Computed values

When a Vac_N× center in MnHgC4N4S4 (P1) (28-atom cell, μi = μi(pure element)) is calculated with HSE (remark: doubtful: it includes the strain energy of another functional's geometry), the E_form is 3.69 eV.
We ran GAM on AuCuGe4P4 (P2/c) and found that its atomic volume is 20.7 Å^3/atom.
When RhNbO4 (P2/c) is calculated with HISS, the calculated band-gap energy is 2.90 eV.
When Cu2ZnGeSTe3 (Cm) is calculated with HSE12s, the average DOS within approximately ±0.4 eV of the Fermi level is 0.017 states/eV per atom.
When the scandium palladium germanide Sc3Pd2Ge4 (C2/m) is calculated with r²SCAN, the average DOS within approximately ±0.4 eV of the Fermi level is 0.370 states/eV per atom.
When a nanosheet of FeWO4Cl (P4/nmm) (N = 2 layers) is calculated with r2SCAN+rVV10 (remark: not the ground state), the largest local magnetic moment (spin contribution) is 3.963 Bohr magnetons.
When a Mg_Al center in AgAlSSe (I212121) (on 1 of 8 sublattice sites) is calculated with r²SCAN, the lattice parameter a is 5.763 angstrom, the lattice parameter b is 5.932 angstrom, the cell parameter along the c axis is 10.79 angstrom, the average bond length at the dopant site (4 nearest neighbors) is 2.478 angstrom and the per-atom volume change ΔV/V0 is 0.991 %.
When a (100)-oriented NiSbAs surface (Pmn21) (9.3 Å thin film) is calculated with HSE03+SOC, the WF is 4.79 eV.
We ran HSE on Ni6Ag2Co3CuSn4 (Cm) and found that its average DOS within approximately ±0.4 eV of the Fermi level is 0.336 states/eV per atom, its electron spin polarization in an energy window around EF is -9.40 % and its largest local magnetic moment (spin contribution) is 1.931 Bohr magnetons.
When intermetallic ScZr8 (I4/mmm) is calculated with MACE-MPA-0 (machine-learned potential), the Voigt–Reuss–Hill shear modulus is 24.70 GPa, the Young's modulus E in the Hill approximation is 67.01 GPa, the elastic stiffness constant C11 is 127.5 GPa, the elastic stiffness constant C12 is 34.92 GPa, the elastic stiffness constant C13 is 71.60 GPa and the elastic stiffness constant C33 is 89.76 GPa.
When Au substituting for Pt (site 1 of 2) in D024 TiPt3 (P63/mmc) (1 in 24) is calculated with GGA-PBEsol, the average DOS within approximately ±0.4 eV of the Fermi level is 0.582 states/eV per atom.
We ran r²SCAN on Sr2Bi2O2S3 (C2/m) and found that its E_f is -1.73 eV per atom.